DFT results

With HSE06, we obtain for interstitial Si in 4H-SiC [P63mc] (4H polytype, charge +1, spin 1/2, about C1 symmetry, nucleus: Si with 4 C at 1.82 to 2.03 Å and 1 Si at 2.35 Å, 3.43 Å from the atom with the most spin) (remark: this charge is never the stable one; probably depends on the cell's size; sensitive to the k-mesh) a site spin magnetisation (Voronoi-cell integration) of 0.067 electrons, a l = 0 projected spin population in the atom's PAW sphere of 0.005 electrons, an atomic p spin population ρ_p (PAW sphere) of 0.018 electrons and a d-orbital spin population in the atom's PAW sphere of 0.007 electrons.
With r²SCAN on HSE06 geometries, we obtain for a complex of substitutional Ta on the Hf site and substitutional Sr on the Hf site in monoclinic HfO₂ (charge 0, spin 1/2, about C1 symmetry, nucleus: Sr with 7 O at 2.32 to 2.47 Å, part of the defect, 2.37 Å from the atom with the most spin) a site spin magnetisation (Voronoi-cell integration) of 0.017 electrons.